DFT results

| crystal | system | functional | remark | result |
|---|---|---|---|---|
| reaction Mo(Cp)* + O* → Mo(cyclo[CCHCHCHCH])* + OH* on Mo(110) | - | harmonic transition-state theory on rev-vdW-DF2 | this method missed its lab check on barriers; the barrier may be far too high, as the path may not begin at the reactant's lowest pose | log₁₀(k1/s⁻¹), forward step, per site with θ = 1 for each adsorbed reactant, T = 200 °C -2.7; log₁₀(k1/s⁻¹), forward step, per site with θ = 1 for each adsorbed reactant, T = 300 °C 0.1; log₁₀(k1/s⁻¹), forward step, per site with θ = 1 for each adsorbed reactant, T = 400 °C 2.0; log₁₀(k_−1/s⁻¹), reverse step, per site with θ = 1 for each reacting adsorbate, T = 300 °C 7.1 |
| reaction acac* + HI* → Hacac* + I* on Ir(111) | Hacac: acetylacetone (enol), acac: acetylacetonate | harmonic transition-state theory on optB88-vdW//rev-vdW-DF2 | the same calculation in rev-vdW-DF2 missed its lab check on barriers; the path may rise further; only an estimate, as no saddle converged | log₁₀(k1/s⁻¹), forward step, per site with θ = 1 for each adsorbed reactant, T = 200 °C 6.3; log₁₀(k1/s⁻¹), forward step, per site with θ = 1 for each adsorbed reactant, T = 300 °C 7.5; log₁₀(k1/s⁻¹), forward step, per site with θ = 1 for each adsorbed reactant, T = 400 °C 8.2; log₁₀(k_−1/s⁻¹), reverse step, per site with θ = 1 for each reacting adsorbate, T = 300 °C -4.3 |
| reaction Ru(chd)(CO)3* → Ru(cyclo[CH2CHCHCHCHCH])(CO)3* + H* on Ru(0001) precovered with 7.5 O per nm² | 1.59 nm² cell, chd: 1,3-cyclohexadiene | harmonic transition-state theory on optB88-vdW//rev-vdW-DF2 | the same calculation in rev-vdW-DF2 missed its lab check on clean surfaces' barriers; may be too fast, as any rise to the separated fragments isn't counted | log10 kf(200 °C) in s⁻¹ 3.3; log10 kf(300 °C) in s⁻¹ 5.3; log10 kf(400 °C) in s⁻¹ 6.7; base-10 logarithm of the reaction probability per incident gas molecule at 300 °C, if not blocked by the layer 0.0 |
| loss of one H atom from adsorbed CH3CNHCH2 to the Rh(111) surface, leaving CH3CNHCH* and H* | - | harmonic transition-state theory on rev-vdW-DF2 | this method missed its lab check on barriers | log10 kf(200 °C) in s⁻¹ 9.9; log10 kf(300 °C) in s⁻¹ 10.6; log10 kf(400 °C) in s⁻¹ 11.1; log₁₀(k_−1/s⁻¹), reverse step, per site with θ = 1 for each reacting adsorbate, T = 300 °C 7.0 |
| surface decomposition of CO2* to CO* + O* on the Si termination of TaSi2(10-12) | - | harmonic transition-state theory on optB88-vdW//rev-vdW-DF2 | the same calculation in rev-vdW-DF2 missed its lab check on barriers; the surface itself rearranges | log10 kf(200 °C) in s⁻¹ 9.9; log10 kf(300 °C) in s⁻¹ 10.7; log10 kf(400 °C) in s⁻¹ 11.3; log₁₀(k_−1/s⁻¹), reverse step, per site with θ = 1 for each reacting adsorbate, T = 300 °C -4.5 |
| dissociation of adsorbed IrF2 into adsorbed IrF and F on the Al/Ir-terminated IrAl(110) surface | - | harmonic transition-state theory on r²SCAN+rVV10//rev-vdW-DF2 | the same calculation in rev-vdW-DF2 missed its lab check on barriers; the surface itself rearranges | log10 kf(200 °C) in s⁻¹ 6.5; log10 kf(300 °C) in s⁻¹ 7.7; log10 kf(400 °C) in s⁻¹ 8.5; log₁₀(k_−1/s⁻¹), reverse step, per site with θ = 1 for each reacting adsorbate, T = 300 °C 3.1 |
| the reaction CH3N* → CH3* + N* on Si-terminated CoSi2(111) | - | harmonic transition-state theory on rev-vdW-DF2 | this method missed its lab check on barriers; the surface itself rearranges | log10 kf(200 °C) in s⁻¹ -10.5; log10 kf(300 °C) in s⁻¹ -6.5; log10 kf(400 °C) in s⁻¹ -3.6 |
| surface reaction Mo(NH2)(OH)(ads) + H(ads) → Mo(NH2)(ads) + H2O(ads) on Mo/N-terminated β-Mo2N(001) | - | harmonic transition-state theory on optB88-vdW//rev-vdW-DF2 | the same calculation in rev-vdW-DF2 missed its lab check on barriers; the program warned about an electronic state; a much lower path may exist | log₁₀(k1/s⁻¹), forward step, per site with θ = 1 for each adsorbed reactant, T = 200 °C -12.3; log₁₀(k1/s⁻¹), forward step, per site with θ = 1 for each adsorbed reactant, T = 300 °C -7.8; log₁₀(k1/s⁻¹), forward step, per site with θ = 1 for each adsorbed reactant, T = 400 °C -4.6 |
| Al(C2H5)3Cl* dissociation into Al(C2H5)2Cl* and C2H5* on the Al-terminated θ-CuAl2(001) surface | - | harmonic transition-state theory on optB88-vdW//rev-vdW-DF2 | the same calculation in rev-vdW-DF2 missed its lab check on barriers | log10 kf(200 °C) in s⁻¹ 8.3; log10 kf(300 °C) in s⁻¹ 9.0; log10 kf(400 °C) in s⁻¹ 9.5; log₁₀(k_−1/s⁻¹), reverse step, per site with θ = 1 for each reacting adsorbate, T = 300 °C 4.3 |
| surface reaction CuI(ads) + Si(ads) → Cu(ads) + SiI(ads) on Cu(111) | - | harmonic transition-state theory on r²SCAN+rVV10//rev-vdW-DF2 | the same calculation in rev-vdW-DF2 missed its lab check on barriers; only an estimate, as no saddle converged | log₁₀(k1/s⁻¹), forward step, per site with θ = 1 for each adsorbed reactant, T = 200 °C 7.7; log₁₀(k1/s⁻¹), forward step, per site with θ = 1 for each adsorbed reactant, T = 300 °C 8.6; log₁₀(k1/s⁻¹), forward step, per site with θ = 1 for each adsorbed reactant, T = 400 °C 9.3; log₁₀(k_−1/s⁻¹), reverse step, per site with θ = 1 for each reacting adsorbate, T = 300 °C 13.1 |
| the reaction TaHBr4* + H* → TaBr4* + H2* on Al-terminated Al3Ta(110) | - | harmonic transition-state theory on rev-vdW-DF2 | this method missed its lab check on barriers | log₁₀(k1/s⁻¹), forward step, per site with θ = 1 for each adsorbed reactant, T = 200 °C 1.6; log₁₀(k1/s⁻¹), forward step, per site with θ = 1 for each adsorbed reactant, T = 300 °C 3.7; log₁₀(k1/s⁻¹), forward step, per site with θ = 1 for each adsorbed reactant, T = 400 °C 5.1; log₁₀(k_−1/s⁻¹), reverse step, per site with θ = 1 for each reacting adsorbate, T = 300 °C -0.9 |
| loss of one H from AlH2(N(CH3)2)* to form AlH(N(CH3)2)* and H* on mixed Al/Rh-terminated RhAl(110) | - | harmonic transition-state theory on optB88-vdW//rev-vdW-DF2 | the same calculation in rev-vdW-DF2 missed its lab check on barriers | log10 kf(200 °C) in s⁻¹ 12.9; log10 kf(300 °C) in s⁻¹ 12.9; log10 kf(400 °C) in s⁻¹ 12.9; log₁₀(k_−1/s⁻¹), reverse step, per site with θ = 1 for each reacting adsorbate, T = 300 °C 12.0; log10 of the reaction probability per incident gas molecule at 300 °C 0.0 |
| surface reaction MoI4* + Si* → MoI3* + SiI* on the Si-terminated (112) surface of tetragonal MoSi2 | - | harmonic transition-state theory on r²SCAN+rVV10//rev-vdW-DF2 | the same calculation in rev-vdW-DF2 missed its lab check on barriers; a lower path, on which other bonds change too, may exist | log₁₀(k1/s⁻¹), forward step, per site with θ = 1 for each adsorbed reactant, T = 200 °C -0.7; log₁₀(k1/s⁻¹), forward step, per site with θ = 1 for each adsorbed reactant, T = 300 °C 1.6; log₁₀(k1/s⁻¹), forward step, per site with θ = 1 for each adsorbed reactant, T = 400 °C 3.2 |
| Ta(CH3O)2(NH)* + H* → Ta(CH3O)(NH)* + CH3OH* on the N-terminated ε-TaN(10-11) surface | - | harmonic transition-state theory on RPBE//rev-vdW-DF2 | the saddle is only one stage's, and another may be higher; DFT didn't follow the whole path | log₁₀(k1/s⁻¹), forward step, per site with θ = 1 for each adsorbed reactant, T = 200 °C -16.3; log₁₀(k1/s⁻¹), forward step, per site with θ = 1 for each adsorbed reactant, T = 300 °C -11.0; log₁₀(k1/s⁻¹), forward step, per site with θ = 1 for each adsorbed reactant, T = 400 °C -7.2; log₁₀(k_−1/s⁻¹), reverse step, per site with θ = 1 for each reacting adsorbate, T = 300 °C 2.4 |
| CH2NH* dissociation into CH2* and NH* on Ni(111) | - | harmonic transition-state theory on RPBE//rev-vdW-DF2 | - | log10 kf(200 °C) in s⁻¹ 4.4; log10 kf(300 °C) in s⁻¹ 6.0; log10 kf(400 °C) in s⁻¹ 7.0; log₁₀(k_−1/s⁻¹), reverse step, per site with θ = 1 for each reacting adsorbate, T = 300 °C 1.6; log10 of the reaction probability per incident gas molecule at 300 °C -8.3 |
| the reaction CH3N(CH2)CH3* → CH3N(CH)CH3* + H* on Al/Ni-terminated NiAl(110) | - | harmonic transition-state theory on optB88-vdW//rev-vdW-DF2 | the same calculation in rev-vdW-DF2 missed its lab check on barriers | log10 kf(200 °C) in s⁻¹ 6.3; log10 kf(300 °C) in s⁻¹ 7.5; log10 kf(400 °C) in s⁻¹ 8.3; log₁₀(k_−1/s⁻¹), reverse step, per site with θ = 1 for each reacting adsorbate, T = 300 °C 8.6 |
| the reaction CH3C(CH3)N* → CH3C(CH2)N* + H* on Co(0001) | - | harmonic transition-state theory on r²SCAN+rVV10//rev-vdW-DF2 | the same calculation in rev-vdW-DF2 missed its lab check on barriers | log10 kf(200 °C) in s⁻¹ 3.1; log10 kf(300 °C) in s⁻¹ 4.7; log10 kf(400 °C) in s⁻¹ 5.9; log₁₀(k_−1/s⁻¹), reverse step, per site with θ = 1 for each reacting adsorbate, T = 300 °C 2.4 |
| the reaction SiHBr* → SiH* + Br* on Si-terminated Mo3Si(110) | - | harmonic transition-state theory on rev-vdW-DF2 | this method missed its lab check on barriers | log10 kf(200 °C) in s⁻¹ 10.6; log10 kf(300 °C) in s⁻¹ 11.1; log10 kf(400 °C) in s⁻¹ 11.4; log₁₀(k_−1/s⁻¹), reverse step, per site with θ = 1 for each reacting adsorbate, T = 300 °C 10.0 |
| reaction cyclo[C(CH2CH3)CH2CH2CH2CH]* → cyclo[C(CH2CH3)CH2CH2CHCH]* + H* on Si-terminated NiSi2(111) | - | harmonic transition-state theory on RPBE//rev-vdW-DF2 | the reactant is unbound in this method, so this means little | log10 kf(200 °C) in s⁻¹ 6.0; log10 kf(300 °C) in s⁻¹ 7.4; log10 kf(400 °C) in s⁻¹ 8.4 |
| loss of one H atom from adsorbed AlH2Cl to the W(110) surface, leaving AlHCl* and H* | - | harmonic transition-state theory on r²SCAN+rVV10//rev-vdW-DF2 | the same calculation in rev-vdW-DF2 missed its lab check on barriers | log10 kf(200 °C) in s⁻¹ 13.0; log10 kf(300 °C) in s⁻¹ 13.0; log10 kf(400 °C) in s⁻¹ 13.0; log₁₀(k_−1/s⁻¹), reverse step, per site with θ = 1 for each reacting adsorbate, T = 300 °C 10.9; log10 of the reaction probability per incident gas molecule at 300 °C 0.0 |
| splitting of surface-bound SiH2OC(CH3)(CHC(CH3)(O)) into surface-bound SiHOC(CH3)(CHC(CH3)(O)) and one H adatom on the CsCl-type RuSi(110) slab terminated by Ru and Si | - | harmonic transition-state theory on rev-vdW-DF2 | this method missed its lab check on barriers | log10 kf(200 °C) in s⁻¹ 9.3; log10 kf(300 °C) in s⁻¹ 10.0; log10 kf(400 °C) in s⁻¹ 10.6; log₁₀(k_−1/s⁻¹), reverse step, per site with θ = 1 for each reacting adsorbate, T = 300 °C 10.7 |
| reaction Sc(acac)2* → Sc(acac)* + acac* on Al/Sc-terminated Al3Sc(111) | acac: acetylacetonate | harmonic transition-state theory on RPBE//rev-vdW-DF2 | an earlier saddle may be higher | log10 kf(200 °C) in s⁻¹ 13.0; log10 kf(300 °C) in s⁻¹ 13.1; log10 kf(400 °C) in s⁻¹ 13.1; log₁₀(k_−1/s⁻¹), reverse step, per site with θ = 1 for each reacting adsorbate, T = 300 °C 9.1 |
| CH2CCH* dissociation to CHCCH* + H* on Si-terminated PtSi(011) (cell axes ordered b < a < c) | - | harmonic transition-state theory on optB88-vdW//rev-vdW-DF2 | the same calculation in rev-vdW-DF2 missed its lab check on barriers | log10 kf(200 °C) in s⁻¹ 3.4; log10 kf(300 °C) in s⁻¹ 5.1; log10 kf(400 °C) in s⁻¹ 6.3; log₁₀(k_−1/s⁻¹), reverse step, per site with θ = 1 for each reacting adsorbate, T = 300 °C 0.2 |
| elementary step SiCl3I* + * → SiCl2I* + Cl* on tetragonal WSi2(112) with Si termination | - | harmonic transition-state theory on RPBE//rev-vdW-DF2 | the reactant is unbound in this method, so this means little | log10 kf(200 °C) in s⁻¹ 6.6; log10 kf(300 °C) in s⁻¹ 7.7; log10 kf(400 °C) in s⁻¹ 8.6 |